First-principles data

Hg2P3Cl [C2/c], +1.6% uniaxial deformation along [100], cell otherwise fixed | GGA-PBEsol | E_strain 1.549 meV atom⁻¹ | uniaxial normal stress (compression negative) 1.489 GPa
zinc oxide, sheared by +1.5% between the [11-20] and [0001] axes | Tersoff (force field) | E_strain 0.357 meV atom⁻¹ | shear stress τ 0.642 GPa
SnSi2 [C2/m], -1% uniaxial deformation along [001] | MACE-MPA-0 (machine-learned potential) | E_strain 0.610 meV atom⁻¹ | uniaxial normal stress (compression negative) -0.805 GPa
HfNiGeSi [Pm], ε_biax = +2.4% in the (001) plane, all other strains zero | PET-OMat-S (machine-learned potential) | E_strain 13.69 meV atom⁻¹ | direction-averaged in-plane stress σip (positive for tension) 5.444 GPa
zirconium tribromide [P6_3/mcm], ε_biax = +2.4% in the (11-20) plane, all other strains zero | optB88-vdW | E_strain 6.327 meV atom⁻¹ | direction-averaged in-plane stress σip (positive for tension) 1.212 GPa
MnCoSn2O6 [R3], (0001)-plane biaxial strain: -1.5% | rigid-ion Morse (force field) (remark: not the ground state) | E_strain 4.961 meV atom⁻¹ | direction-averaged in-plane stress σip (positive for tension) -4.660 GPa
GeSiO4 [I41md], +0.5% biaxial strain in the (001) plane | CHGNet 0.3.0 (machine-learned potential) | E_strain 0.498 meV atom⁻¹ | direction-averaged in-plane stress σip (positive for tension) 1.800 GPa
B2NP [P3m1], +1% uniaxial deformation along [1-100], cell otherwise fixed | BLYP | E_strain 0.981 meV atom⁻¹ | uniaxial normal stress (compression negative) 3.676 GPa
Pt3Fe [P4/mmm], +1.2% biaxial strain in the (001) plane | MEAM (force field) | E_strain 2.728 meV atom⁻¹ | direction-averaged in-plane stress σip (positive for tension) 2.456 GPa
rutile manganese dioxide, sheared by +6.75% between the [100] and [001] axes | SevenNet-l3i5 (machine-learned potential) | E_strain 12.48 meV atom⁻¹ | shear stress τ 6.161 GPa
NaYBi6 [P4/mmm], (001)-plane biaxial strain: -1% | PET-OMAD-S (machine-learned potential) | E_strain 0.667 meV atom⁻¹ | direction-averaged in-plane stress σip (positive for tension) -0.367 GPa
magnesium nitride chloride [R-3m], sheared by +4.5% between the [11-20] and [1-100] axes | PET-OMAD-S (machine-learned potential) | E_strain 7.377 meV atom⁻¹ | shear stress τ 3.811 GPa